Calculated properties

## orthorhombic AlSi2P5 (space group Cmc21, orthorhombic)
r2SCAN results
heat of formation: -0.17 eV/atom